Computed values

Compound, Case, Theory, Ir–C distance (bond broken in the reaction) [Å], Mayer bond order of the Ir–C bond broken in the reaction, Al–C distance (bond broken in the reaction) [Å], Mayer bond order of the Al–C bond broken in the reaction, Distance between the Ir and C atoms that become bonded in the reaction [Å], Mayer bond order of the Ir–C bond formed in the reaction
the product complex of the gas-phase ligand exchange Ir(CH2CHCHCH2)Cp + Al(CH3)3 → Ir(CH2CHCHCH2)(CH3) + Al(CH3)2Cp, singlet, ωB97X-D3(BJ), 2.30, 0.86, 2.75, 0.16, 2.09, 0.91